DFT results

HSE06-D3//r2SCAN+rVV10 gives AlMeCl2 adsorbed on Si(100)-(2×1), with one H on each dimer atom (associative (non-dissociative) adsorption at 0.85 nm⁻²) (remark: not checked against measurements; counts from the monomer, though the vapour can be largely dimers) an adsorption energy, negative when adsorption is favourable of -0.84 eV.

r2SCAN+rVV10//rev-vdW-DF2 gives Mo(PF3)6 adsorbed on Si-terminated Mo3Si(110) precovered with 8.9 Si per nm² (2.03 nm² cell) (remark: the same calculation in rev-vdW-DF2 missed its lab check on clean surfaces) a surface binding energy of the adsorbate, Eb (negative if bound) of -0.69 eV and a weakening of adsorption relative to the clean surface (positive if weaker) of -0.04 eV.

RPBE//rev-vdW-DF2 gives WCl5 on the (110) surface of tungsten (remark: the same calculation in rev-vdW-DF2 missed its lab check; some starts fell apart, so it may be short-lived) a surface binding energy of the adsorbate, Eb (negative if bound) of -3.60 eV and a formation energy with W(s), HCl(g) and H2(g) as reference states of -4.13 eV.

r2SCAN+rVV10 gives COS adsorbed on bare Ru(0001) (coverage 0.99 per nm², intact) (remark: this method missed its lab check; at best metastable, as a reacted form is lower in r2SCAN+rVV10) an adsorption energy, negative when adsorption is favourable of -0.78 eV.

r2SCAN+rVV10 predicts that TiI4 on an otherwise clean Rh(111) surface (associative (non-dissociative) adsorption at 1.01 nm⁻²) (remark: this method missed its lab check; partly dissociated, with a bond stretched by over 18%; at best metastable, as a reacted form is lower in r2SCAN+rVV10) has an adsorption energy, negative when adsorption is favourable of -5.97 eV.

RPBE//rev-vdW-DF2 gives IrH(PF3)4 on P/Ir(111) at an P precoverage of 5.0 atoms/nm² (supercell area of 1.61 nm²) (remark: the same calculation in rev-vdW-DF2 missed its lab check on clean surfaces) a surface binding energy of the adsorbate, Eb (negative if bound) of 0.37 eV.

rev-vdW-DF2//r2SCAN+rVV10 predicts that octafluorocyclobutane adsorbed on bare Si0.5Ge0.5(100), with buckled dimers (p(2×2)) (coverage 0.82 per nm², intact) (remark: the same calculation in r2SCAN+rVV10 missed its lab check; one random arrangement of the alloy) has an adsorption energy, negative when adsorption is favourable of -0.33 eV.

HSE06-D3//r2SCAN+rVV10 predicts that pyridine adsorbed on 4H-SiC(0001), with one OH on each top Si atom (coverage 1.02 per nm², intact) (remark: not checked against measurements; an idealized termination) has an adsorption energy, negative when adsorption is favourable of -0.51 eV.

RPBE//rev-vdW-DF2 predicts that the N2 adsorbate on a tetragonal MoSi2(112) slab with Si termination and a pre-existing N adlayer of 9.7 atoms nm⁻² (supercell area of 1.24 nm²) (remark: the same calculation in rev-vdW-DF2 missed its lab check on clean surfaces; the surface itself rearranges; the layer has a lower arrangement that the search missed; may include a further rebuilding of the surface) has a surface binding energy of the adsorbate, Eb (negative if bound) of 0.21 eV and a weakening of adsorption relative to the clean surface (positive if weaker) of 0.15 eV.

RPBE//rev-vdW-DF2 predicts that adsorbed H2 on Al/Rh-terminated RhAl(110) (remark: the same calculation in rev-vdW-DF2 missed its lab check) has a surface binding energy of the adsorbate, Eb (negative if bound) of -0.30 eV.

RPBE//rev-vdW-DF2 predicts that CO adsorbed on Al-terminated γ-TiAl(110) (remark: the same calculation in rev-vdW-DF2 missed its lab check) has a surface binding energy of the adsorbate, Eb (negative if bound) of -0.90 eV and a formation energy taking CH4(g), H2O(g) and H2(g) as reference states of 1.82 eV.

rev-vdW-DF2 predicts that CF3/TiN(100), clean surface (associative (non-dissociative) adsorption at 0.86 nm⁻²) (remark: the same calculation in r2SCAN+rVV10 missed its lab check) has an adsorption energy, negative when adsorption is favourable of -2.57 eV.

r2SCAN+rVV10 gives TiCp2Cl2 adsorbed on hydroxylated α-Al2O3(0001), with 15.3 bridging OH per nm² (associative (non-dissociative) adsorption at 0.73 nm⁻²) (remark: not checked against measurements) an adsorption energy, negative when adsorption is favourable of -1.01 eV.

r2SCAN+rVV10 gives H2S on the pristine bixbyite In2O3 (111) surface (associative (non-dissociative) adsorption at 0.56 nm⁻²) (remark: not checked against measurements; at best metastable, as a reacted form is lower in r2SCAN+rVV10) an adsorption energy, negative when adsorption is favourable of -0.71 eV.

RPBE-D3//r2SCAN+rVV10 gives SiMe3(NEt2) adsorbed on diamond(100)-(2×1), with one H on each dimer atom (associative (non-dissociative) adsorption at 0.99 nm⁻²) (remark: not checked against measurements) an adsorption energy, negative when adsorption is favourable of -0.57 eV.

rev-vdW-DF2 gives NEt3 adsorbed on bare Mo(110) (associative (non-dissociative) adsorption at 0.89 nm⁻²) (remark: the same calculation in r2SCAN+rVV10 missed its lab check) an adsorption energy, negative when adsorption is favourable of -1.14 eV.

HSE06-D3//r2SCAN+rVV10 predicts that HfCl4 adsorbed on AlN(10-10), with one OH on each top Al and one H on each top N (coverage 1.08 per nm², intact) (remark: not checked against measurements; the surface is metastable, as it has a lower form) has an adsorption energy, negative when adsorption is favourable of -2.59 eV.

rev-vdW-DF2//r2SCAN+rVV10 predicts that BCl3 adsorbed on hydroxylated monoclinic ZrO2(-111), with 4.5 bridging OH per nm² (coverage 0.75 per nm², intact) (remark: not checked against measurements; a bond of the surface opens) has an adsorption energy, negative when adsorption is favourable of -2.30 eV.

RPBE-D3//r2SCAN+rVV10 gives adsorbed TaCl5 on hydroxylated hexagonal-phase La2O3(0001) with a hydroxyl density of 10.0 OH nm⁻² (associative (non-dissociative) adsorption at 0.83 nm⁻²) (remark: not checked against measurements; one of several forms of this termination; the surface is metastable, as it has a lower form; a bond of the surface opens) an adsorption energy, negative when adsorption is favourable of -3.55 eV.

HSE06-D3//r2SCAN+rVV10 predicts that SiF4 adsorbed on bare monoclinic HfO2(-111) (coverage 0.76 per nm², intact) (remark: not checked against measurements; at best metastable, as a reacted form is lower in r2SCAN+rVV10) has an adsorption energy, negative when adsorption is favourable of -2.00 eV.

ωB97M-V//r2SCAN+rVV10 predicts that CoCp2 adsorbed on α-cristobalite SiO2(101) with 4.9 single silanols per nm² (associative (non-dissociative) adsorption at 0.61 nm⁻²) (remark: the same calculation in r2SCAN+rVV10 missed its lab check) has an adsorption energy, negative when adsorption is favourable of -0.76 eV.

rev-vdW-DF2 predicts that Ni-terminated δ-Ni2Si(100) (axes b < a < c) with adsorbed cyclo[C(CCH2)CHCHCHCH] (remark: this method missed its lab check) has a surface binding energy of the adsorbate, Eb (negative if bound) of -3.00 eV and an energy of formation from CH4(g) and H2(g) of 7.19 eV.

rev-vdW-DF2//r2SCAN+rVV10 gives TiCl4 adsorbed on bare bixbyite Y2O3(111) (coverage 0.52 per nm², intact) (remark: not checked against measurements; at best metastable, as a reacted form is lower in r2SCAN+rVV10) an adsorption energy, negative when adsorption is favourable of -3.26 eV.

HSE06-D3//r2SCAN+rVV10 predicts that EtSH adsorbed on a free monolayer of WSe2 (associative (non-dissociative) adsorption at 0.66 nm⁻²) (remark: not checked against measurements) has an adsorption energy, negative when adsorption is favourable of -0.51 eV.

rev-vdW-DF2 predicts that RuCp2 adsorbed on Al-terminated RuAl(100) precovered with 14.9 Al per nm² (supercell area of 1.61 nm²) (remark: this method missed its lab check on clean surfaces; the layer is metastable) has a surface binding energy of the adsorbate, Eb (negative if bound) of -0.71 eV.

HSE06-D3//r2SCAN+rVV10 predicts that CH3 on a free-standing MoS2 monolayer (associative (non-dissociative) adsorption at 0.72 nm⁻²) (remark: not checked against measurements; the gap nearly closes, so it's sensitive to the cell and method) has an adsorption energy, negative when adsorption is favourable of -0.57 eV.

RPBE-D3//r2SCAN+rVV10 predicts that Pt(MeCp)Me3 adsorbed on amorphous InGaZnO4 with 6.9 OH per nm² (associative (non-dissociative) adsorption at 0.86 nm⁻²) (remark: not checked against measurements; one small patch, and a learned potential made the glass; the surface is metastable, as it has a lower form) has an adsorption energy, negative when adsorption is favourable of -0.95 eV.

HSE06-D3//r2SCAN+rVV10 gives SiH2(NHtBu)2 adsorbed on a free monolayer of h-BN (associative (non-dissociative) adsorption at 0.74 nm⁻²) (remark: not checked against measurements) an adsorption energy, negative when adsorption is favourable of -0.69 eV.

ωB97M-V//r2SCAN+rVV10 predicts that CO on the unpassivated (10-10) face of wurtzite ZnO (associative (non-dissociative) adsorption at 0.75 nm⁻²) has an adsorption energy, negative when adsorption is favourable of -0.50 eV.

rev-vdW-DF2 predicts that atomically adsorbed chlorine on I-covered NbSi2(10-12) (Si-terminated, initial I coverage 5.2 per nm²) (supercell area of 1.53 nm²) (remark: this method missed its lab check on clean surfaces) has a surface binding energy of the adsorbate, Eb (negative if bound) of -3.57 eV and a weakening of adsorption relative to the clean surface (positive if weaker) of 0.16 eV.

r2SCAN+rVV10 gives SiF2 on clean CoSi2(111) with a Si-Co-Si trilayer termination (associative (non-dissociative) adsorption at 0.91 nm⁻²) (remark: not checked against measurements) an adsorption energy, negative when adsorption is favourable of -2.76 eV.

rev-vdW-DF2 gives TaF4 adsorbate on TaSi2(10-12), Si-terminated (remark: this method missed its lab check) a surface binding energy of the adsorbate, Eb (negative if bound) of -2.35 eV and a formation energy with Ta(s), HF(g) and H2(g) as reference states of -5.23 eV.